First-principles data

Formula; Space group; Case; Method; Magnetic moment per atom [μ_B/atom]
Ca1 Ge2 Mn2 Sc1; P-3m1; -; PBEsol; 1.04
Ge1 Mn2 Rh3; P-3m1; 6 GPa; r²SCAN+rVV10; 1.51
Ag2 Mn1 Se4 Si1; I-4; -; r2SCAN; 0.00
Ag1 F6 Rb2 Ru1; Fm-3m; -; HSE06; 0.10